r2SCAN-D4//ωB97X-D3(BJ) gives the ionizing electron–Ru(NH₂) collision yielding NH₂⁺ + Ru + 2e in the gas phase (remark: not checked against measurements; an atom's spin-orbit lowering may be too small) a thermodynamic threshold (T = 0 K) of 13.77 eV. r2SCAN+rVV10 predicts that a free-standing ZrO₂ slab (parent phase: tetragonal P42/nmc, orientation: (100), cation layers: 5) (indices based on a 3.6 × 3.6 × 5.2 Å unit cell, bare surfaces) (remark: not checked against measurements) has a modulus of the in-plane polar displacement uIP (cations relative to anions, slab centre) of 0.162 angstrom and an unsigned cation–anion polar displacement along the film normal at mid-thickness of 0.000 angstrom. RPBE on r2SCAN geometries gives interstitial Nb in amorphous TiN (initially placed in the largest voids and relaxed, averaged over sites) (remark: the same calculation in r2SCAN missed its lab check; a learned potential made the glass; other atoms move most in some hops; some hops don't start from their lowest state; the glass settled further at some sites; single hops understate the barrier to diffusion) an activation energy of the lowest-barrier elementary jump of 1.81 eV and a saddle-point solution energy of the lowest-barrier hop vs. bulk Nb of 1.77 eV. HSE06 (partly with r2SCAN force constants) + T-matrix and Boltzmann transport gives substitutional magnesium (Mg_C) in diamond (carbon) (defect charge +1, spin moment 3 μB, phonon-electron scattering not included) (remark: the same calculation in r2SCAN missed its lab check on dopants that give free carriers; leaves out scattering by the defect's spin or reorientation; rough, as it's largely extrapolated to long waves; from a small supercell, whose images affect the defect strongly) a lattice part of the thermal conductivity at 300 K with 1 × 10²¹ defects per cm³ of 203 W m⁻¹ K⁻¹. rev-vdW-DF2//r2SCAN+rVV10 gives the reaction CH3* + H* → CH4(g) (recombinative desorption) at two neighbouring rebonded atoms at a step's foot (Si-CH3 and Si-H) on rebonded SB-stepped Si(001)-2×1 surface (otherwise bare) (4.73 nm² supercell) (remark: not checked against measurements; other bonds change too; the steps were kept buckled, though a level form with spins is lower in some methods) a product desorption energy of 0.17 eV. r2SCAN+rVV10 + SOC gives O on Bi's site in free-standing monolayer BiOCl (remark: the same atoms are lower as another defect; such values missed their lab check) a (2+/0) CTL above the VBM of -0.14 eV, a (2+/0) CTL below the CBM of 2.99 eV and a Fermi-level position of the +2/0 charge-state transition, with the vacuum level as zero of -7.88 eV. LC-ωPBE-D3(BJ)/SMD//B3LYP-D4 predicts that the aqueous cleavage of the Si-Si bond of Si(SiH3)(CH3)(OH)-SiH3 (a cluster model of silicon with carbon) by F⁻ (with 3 extra explicit water molecules and 1 M etchant, via an associative route) (remark: this method missed its lab check) has a free energy of the product complex with respect to the isolated reactants at 25 °C of -47.1 kJ mol⁻¹. HSE06+rVV10 on r2SCAN+rVV10 geometries predicts that single Ti atom on suspended single-layer 1T-TiS₂ with one V_S in the top face (remark: the same calculation in r2SCAN+rVV10 missed its lab check; a lower state that displaces an atom of the sheet isn't counted) has a depth of the deepest binding site below the free-atom energy (positive if bound) of 4.64 eV and a ΔE_min (ref. adatom on pristine sheet) of 0.20 eV. PBE0-D3(BJ) gives the gas-phase reaction Hhfac → CF3CCC(CF3)O + H2O (Hhfac: hexafluoroacetylacetone (enol), hfac: hexafluoroacetylacetonate) (remark: the same calculation in ωB97M-V missed its lab check on main-group barriers) an Eyring activation enthalpy at 298 K (single step) of 354.8 kJ mol⁻¹ and an entropy of activation at 298 K and 1 bar for a single step of 15 J/(mol K). transition-state theory on HSE06-D3(BJ)//r2SCAN+rVV10 gives HfI4 adsorbed on a full inhibitor layer of butylphosphonic acid (bound by BuPO3H2 + OH* → PC4H10O3* + H2O; 3.3 per nm²), less one molecule per cell, on amorphous HfO2 with 6.7 OH per nm² (1.19 nm² cell) (remark: not checked against measurements; one patch of a glass that a learned potential made; with estimated vibrations) an Arrhenius Ea for molecular desorption at 250 °C of 2.01 eV, a log10 of the rate coefficient for molecular desorption in s⁻¹ at 150 °C of -5.9, a log10 of the rate coefficient for molecular desorption in s⁻¹ at 250 °C of -1.3 and a log10 of the rate coefficient for molecular desorption in s⁻¹ at 350 °C of 1.8. DFT (PBEsol) gives aluminum on the molybdenum site (Al_Mo) in α-molybdenum disilicide (remark: not checked against measurements) a defect relaxation volume of 3.6 Å^3, a formation energy sensitivity to equibiaxial tensile strain in the (001) plane, ∂E_form/∂ε of -122 meV/% and a strain coefficient of the formation energy for uniaxial stress along [100], tension positive of -45 meV/%. transition-state theory on r2SCAN+rVV10 gives the reaction Sn (adatom) + Si (top layer) → Sn (top layer) + Si (adatom) (an adatom's exchange into the top layer) on clean Si(001)-(2×1) under −1.5% biaxial strain (2.29 nm² supercell) (remark: not checked against measurements; a bare dimer is flat rather than buckled in some state; a spin crossing wasn't calculated) a log k (base 10, s⁻¹) relative to an intermediate as the starting state, T = 400 °C of 3.2, a log k (base 10, s⁻¹) relative to an intermediate as the starting state, T = 600 °C of 5.5, a log k (base 10, s⁻¹) relative to an intermediate as the starting state, T = 800 °C of 6.9 and a log k (base 10, s⁻¹) relative to an intermediate as the starting state, T = 1000 °C of 7.9. BEEF-vdW on rev-vdW-DF2 geometries gives an ordered monolayer of the carboxylic acid C12H24O2 (R-COOH → RCOO* + ½ H2, R = undecyl) on clean W(110) (4.72 molecules per square nanometre, with 1 in the computational cell) (remark: this kind of calculation missed its lab check; such changes were mostly too negative) a work function shift relative to the uncoated surface of -2.04 eV. PBE0-D3(BJ)//ωB97X-D3(BJ) gives cleavage of the InCl₂–Cl bond in gas-phase InCl₃ (remark: not checked against measurements) a dissociation energy at 0 K of 3.59 eV. DFT (r2SCAN) predicts that boron on the aluminum site (B_Al) in nickel monoaluminide (NiAl) [Pm3̄m] has an Ω_rel (supercell size: 216 sites) of -7.2 Å^3, a d_min(defect–Ni) of 2.27 angstrom and a Bader net charge of the boron atom forming the defect of -0.28 e. transition-state theory on rev-vdW-DF2//r2SCAN+rVV10 (no better than guessing on published processes) predicts that the initial uptake of MoCl5 after the inhibitor 3-hexyne (100 Pa; a full layer wherever it stays) on TiN(100) (bare) versus OH-terminated a-SiO₂ at 4.1 per nm² (at 10 Pa precursor) (remark: this method missed its lab check on sticking probabilities; first steps on ideal surfaces, not a film's selectivity; one patch of a glass that a learned potential made; the slab has a lower form; this approach missed its lab check on selectivity; uptake on SiO2 may be too low; uptake on TiN(100) is rough) has a log10(rate on TiN(100) / rate on SiO₂) at 250 °C of 2.0 and a log10(rate on TiN(100) / rate on SiO₂) at 550 °C of 2.8. RPBE//r2SCAN+rVV10 predicts that the reaction Br* + H* → HBr(g) (recombinative desorption) at the two atoms of one dimer (Ge-Br and Ge-H) on otherwise Cl-terminated Si(001)-(2×1) (cell area 2.36 nm²) (remark: r2SCAN+rVV10 missed its lab check on barriers) has a barrier height ΔE‡ of 1.47 eV, a backward activation energy from the adsorbed product complex of 0.12 eV and an overall barrier height including desorption, max(Ej − Ei) over all states i and later states j of 1.48 eV. r2SCAN+rVV10 predicts that single Nb atom on unsupported 1H-phase WSe₂ monolayer with one W atom removed (saddle-point geometry for through-sheet diffusion) has a height above the mid-plane of the sheet of -2.24 angstrom, a QB(Nb) of 1.26 e, a local magnetic moment on the Nb atom from Hirshfeld partitioning of 1.72 Bohr magnetons, a net magnetic moment (spin) of 1 Bohr magnetons, a nearest-neighbor Nb–Se distance of 2.40 angstrom and a ΔE_def(sheet) of 1.07 eV. DFT (r2SCAN) predicts that the O-site F dopant in low-density a-InGaZnO₄ (4.75 g/cc) (remark: a learned potential made the glass; not checked against measurements) has a std. dev. of ΔEr among sites (O vacancy filling, reactant ½F₂, charge state 0 to +1, Fermi level at the CB minimum) of 0.39 eV. PBEsol on r2SCAN+rVV10 geometries gives a shorted capacitor of tetragonal (P4mm) KNbO3 (001) between Ag(001) electrodes (16 cation planes thick, ending in NbO2 below and KO above, fcc Ag strained to fit the film, abrupt single-domain model, polarized toward the top interface) (remark: the same calculation in HSE06 missed its lab check; sensitive to the k-mesh; carriers spilled into the film in r2SCAN+rVV10, so barriers and fields reflect a pinned band edge, not the interface) an electron Schottky barrier height with polarization pointing away from the interface of -0.60 eV, an n-type SBH (polarization into the interface) of 0.56 eV, a hole SBH at the interface on the tail side of the polarization vector of 2.16 eV and a hole barrier height for polarization directed toward the interface of 0.99 eV. r2SCAN + Boltzmann transport with a constant mean free path predicts that skutterudite-type NiSb₃ (r2SCAN lattice parameters and atomic positions) (remark: this method missed its lab check) has a 295 K Hall concentration (unsigned, from the mean Hall coefficient) of 0.836 ×10²² cm⁻³ and a Hall mobility μH at 295 K per nanometer of mean free path of 4.33 cm² V⁻¹ s⁻¹. r2SCAN+rVV10//rev-vdW-DF2 gives cyclo[C(CHC)CCCHCH] adsorbed on Al-terminated RuAl(100) (remark: the same calculation in rev-vdW-DF2 missed its lab check) a formation energy referenced to gas-phase CH₄ and H₂ of 10.60 eV. RPBE ΔSCF on r2SCAN+rVV10 geometries gives a surface O atom (bonded to 2 Mo, and to B of the adsorbate; 0.6 Å above the adsorbate-free surface's top heavy atom) beside reacted BCl3 (split into BCl2 (on Mo and O) and Cl (on Mo)) on Mo(110)-(2×1) with 0.5 ML of O in threefold hollow sites (surface coverage 0.89 nm⁻²) (remark: its lab check passed, but had no case like this; other products may be lower) an EB(O 1s) (EF = 0, calibrated to one experimental line) of 531.59 eV. r2SCAN + SOC + Boltzmann transport with a constant relaxation time predicts that YIrGe [Pnma] (structure optimized with r2SCAN, axes chosen so that c > a > b) (remark: the same calculation in r2SCAN missed its lab check on Hall coefficients for a constant mean free path; the mean Hall coefficient's sign depends on the scattering that is assumed) has a weak-field ordinary Hall coefficient at 295 K with the magnetic field along the a axis of 6.70 ×10⁻¹⁰ m³/C, an ordinary low-field Hall coefficient RH for B ∥ b at 295 K (negative for electrons) of 2.56 ×10⁻¹⁰ m³/C, a RH (ordinary, B → 0, B ∥ c, T = 295 K, negative if electron-like) of -3.29 ×10⁻¹⁰ m³/C and an ordinary ⟨RH⟩ (295 K, B → 0, orientation average) of 1.99 ×10⁻¹⁰ m³/C. DFT (r2SCAN) predicts that an O atom (bonded to 3 In at 2.07 to 2.11 Å) in amorphous In-Ga oxide (In:Ga = 3:1) (defect-free, quenched sample 4) (remark: such values missed their lab check; a learned potential made the glass) has a C_Q(¹⁷O) of 5.38 MHz and an asymmetry parameter η of the electric field gradient tensor of 0.25. DFT (LDA) gives Pca2₁ HfO₂ with Sc on 9.38% and P on 9.38% of the cation sites (relaxed lattice parameters and positions (zero stress), one Hf₂₆Sc₃P₃O₆₄ SQS, no configurational averaging) a ⟨ε^S⟩, static relative permittivity of 21.2, a low-frequency dielectric constant along [100], the long axis, at constant strain of 19.4, a b-axis static k value at fixed strain of 21.6 and a κ along the polar axis c (static, fixed strain) of 22.5. transition-state theory on rev-vdW-DF2//r2SCAN+rVV10 predicts that the reaction N-H* + Ta(NtBu)(NMe2)3 → N-Ta(NtBu)(NMe2)2* + HNMe2 (Ta(NtBu)(NMe2)3 = (tert-butylimido)tris(dimethylamido)tantalum) on amorphous Si3N4 with 4.3 NH2 and 4.3 NH per nm² (1.16 nm² cell, gas at 10 Pa) (remark: this method missed its lab check on sticking probabilities; crowded by its periodic images; its edge-sharing tetrahedra may be unusually reactive; one patch of a glass that a learned potential made; the slab has a lower form) has an Arrhenius activation energy Ea with the adsorbed state as initial state, T = 250 °C of 0.47 eV, a decadic logarithm of the rate coefficient in s⁻¹ for reaction out of the adsorbed state at 250 °C of 6.6, a base-10 logarithm of the reverse rate coefficient in s⁻¹ at 250 °C of 7.2 and a log10 of the reactive sticking probability at 250 °C of -4.3. PBE0-D3(BJ)//ωB97X-D3(BJ) gives gaseous TaI2 (name: tantalum diiodide) (remark: not checked against measurements; a ground state's spin is unsure; probably a little low, as the bonds to iodine come out too short) an EA_vert of 1.57 eV and a negative-ion vertical detachment energy of 1.67 eV. r2SCAN+rVV10 gives a (0001) slab in vacuum with 3 cation layers cleaved from bulk wurtzite AlN (space group P6_3mc) (2×2 surface unit cell (33 Å²) with 3 each of OH⁻ and H⁺ adsorbed on the positive and negative sides, respectively) (remark: not checked against measurements) a γ_surf (mean of both faces, relative to the crystal and free H2O at 0 K) of -0.08 J/m2 and an excess energy over bulk wurtzite (space group P63mc) and isolated H₂O at 0 K of -27.3 meV per cation. PBEsol ΔSCF on r2SCAN+rVV10 geometries gives a Ru atom (in C14H17Ru; bonded to 10 C) of the adsorbed product of the step Ru(EtCp)2 → C14H17Ru* + H* (Ru(EtCp)2 dissociates at a C-H bond of an ethyl's CH3) on bare Ru(0001) (coverage 0.99 per nm²) (remark: not checked against measurements; the product may have lower forms; a charge-transfer final state, so the main line may lie higher; less sure for a transition metal in a compound) a core-level Ru 3d5/2 binding-energy shift (relative to Ru bonded to 10 C in gaseous Ru(EtCp)2, after adding the adsorbate-free surface's work function) of 0.00 eV. B2GP-PLYP-D3(BJ)//ωB97X-D3(BJ) predicts that the gas-phase electron–MgI(OH) collision process yielding the Mg(OH)⁺ fragment ion, a neutral I atom and 2 free electrons (remark: not checked against measurements) has a thermodynamic threshold (T = 0 K) of 10.89 eV. DFT (r2SCAN) gives an O atom (bonded to 4 In and 1 Zn at 2.02 to 2.46 Å) in a-InGaZnO (In:Ga:Zn = 4:1:1) (defect-free, melt-quenched sample 3) (remark: such values missed their lab check; a learned potential made the glass; the sign means little, as η is near 1) a C_Q(¹⁷O) of 0.86 MHz and an asymmetry parameter η of the electric field gradient tensor of 0.95.